Within PBEsol on rescaled r²SCAN geometries, C bound to the Ti vacancy in hexagonal Ti2AlN (space group P6_3/mmc) (C adjacent to 3 Al and 3 Ti) (remark: not checked against measurements; the lowest interstitial has a host atom off its site, which may take a high barrier to reach; in the undisturbed crystal it would dissolve less, bind to vacancies more strongly and perhaps move faster; a site further from the vacancy may bind it more) is found to have a binding energy E_b between the vacancy and the C interstitial (zero-point vibrations omitted, positive if binding is favourable) of -0.48 eV and a zero-point-corrected vacancy binding energy E_bind of interstitial C (ZPE from r2SCAN, positive when binding is favorable) of -0.47 eV.